TiY₄Si₂O₉F₆ (space group Cmcm) / r2SCAN meta-GGA / √⟨u²⟩ per Cartesian component for Y at 0 K 0.035 angstrom / √⟨u²⟩ per Cartesian component for Ti at 0 K 0.038 angstrom / √⟨u²⟩ per Cartesian component for Si at 0 K 0.040 angstrom / √⟨u²⟩ per Cartesian component for O at 0 K 0.054 angstrom / √⟨u²⟩ per Cartesian component for F at 0 K 0.063 angstrom
UCdSr₂O₆ (space group P2₁/c) / r2SCAN meta-GGA / √⟨u²⟩ per Cartesian component for Sr at 0 K 0.042 angstrom / √⟨u²⟩ per Cartesian component for Cd at 0 K 0.036 angstrom / √⟨u²⟩ per Cartesian component for U at 0 K 0.026 angstrom / √⟨u²⟩ per Cartesian component for O at 0 K 0.063 angstrom
Er₂OS₂ (space group P2₁/c) / r2SCAN meta-GGA / √⟨u²⟩ per Cartesian component for Er at 0 K 0.032 angstrom / √⟨u²⟩ per Cartesian component for O at 0 K 0.052 angstrom / √⟨u²⟩ per Cartesian component for S at 0 K 0.050 angstrom
IrRuF₆ (space group R3̄) / r2SCAN meta-GGA / √⟨u²⟩ per Cartesian component for Ru at 0 K 0.032 angstrom / √⟨u²⟩ per Cartesian component for Ir at 0 K 0.028 angstrom / √⟨u²⟩ per Cartesian component for F at 0 K 0.059 angstrom
CaBi2Se4 (space group R-3m) / r2SCAN+rVV10 / √⟨u²⟩ per Cartesian component for Ca at 0 K 0.052 angstrom / √⟨u²⟩ per Cartesian component for Bi at 0 K 0.037 angstrom / √⟨u²⟩ per Cartesian component for Se at 0 K 0.045 angstrom
Bi3InSe6 (space group R3m) / r2SCAN+rVV10 / √⟨u²⟩ per Cartesian component for Bi at 0 K 0.037 angstrom / √⟨u²⟩ per Cartesian component for In at 0 K 0.045 angstrom / √⟨u²⟩ per Cartesian component for Se at 0 K 0.045 angstrom
Ta₅As₄ (space group I4/m) / r2SCAN meta-GGA / √⟨u²⟩ per Cartesian component for Ta at 0 K 0.027 angstrom / √⟨u²⟩ per Cartesian component for As at 0 K 0.036 angstrom
YCaP₇O₂₀ (space group C2/c) / r2SCAN meta-GGA / √⟨u²⟩ per Cartesian component for Ca at 0 K 0.049 angstrom / √⟨u²⟩ per Cartesian component for Y at 0 K 0.038 angstrom / √⟨u²⟩ per Cartesian component for P at 0 K 0.045 angstrom / √⟨u²⟩ per Cartesian component for O at 0 K 0.068 angstrom